Simulation summary

Within DFT-r2SCAN, Y5PtSe4 [I4/mmm] is found to have an atomic volume of 24.2 Å3/atom.
Within HSE12s, the (100) surface of NiTa2O6 [P42/mnm] (9.5 Å film) is found to have a magnetic moment of 0.22 μ_B/atom.
WTa2Ru5 [Fmm2] was studied in DFT-PBEsol, where its ΔEf equals -0.12 eV atom⁻¹.
A neutral In antisite on the Mn site (next to 4 Co and 4 Mn) in Mn2CoIn [F-43m] (32-atom cell, from the pure elements) was studied in AM05 (remark: doubtful: it includes the strain energy of another functional's geometry), where its formation energy E_f equals 0.78 eV.
Within DFT-HSE06, MgBeHg4S6 [Cm] is found to have an enthalpy of mixing ΔH_mix from the Cmc21 end members MgHg2S3 and BeHg2S3 of 8.370 meV/atom.
Within GLLB-SC, Cd3Zn3S2Se4 [Pm] is found to have a calculated E_gap of 1.64 eV.
Within DD-r2SCANH, neutral interstitial Hg in CdHg4Zn3Te8 [Cmm2] (32-atom cell) (remark: doubtful) is found to have a total spin moment ms of the cell of 0.000 Bohr magnetons.
A neutral Cu interstitial in Zn4SSe3 [P3m1] (32-atom cell, from the pure elements) was studied in DFT-HSE06 (remark: doubtful: it includes the strain energy of another functional's geometry), where its formation energy E_f equals 2.76 eV.